## 3C-carborundum in No. 216, Se dopant on a C site (Se(C)), charge state +2, free-carrier scattering neglected, defect concentration 1 × 10²⁰ cm⁻³
PBEsol (partly with r2SCAN force constants) + T-matrix and Boltzmann transport results
remark: the same calculation in r2SCAN missed its lab check on dopants that give free carriers; the defect's scattering is probably a little low; may not be converged in the phonon mesh
lattice thermal conductivity at 300 K (free paths limited by boundaries to 20 nm): 28.0 W/(m K)
lattice thermal conductivity at 300 K (free paths limited by boundaries to 100 nm): 58.2 W/(m K)
lattice thermal conductivity at 300 K (free paths limited by boundaries to 1000 nm): 93.6 W/(m K)